First-principles data

a-InGaZnO4 at a low density of 4.75 g/cm³, O atom (bonded to 1 In, 2 Ga and 1 Zn at 1.89 to 2.27 Å), quenched sample no. 3, free of defects by HSE06 on r2SCAN geometries (remark: such values missed their lab check; a learned potential made the glass) => nuclear quadrupole coupling constant C_Q of ¹⁷O -3.38 MHz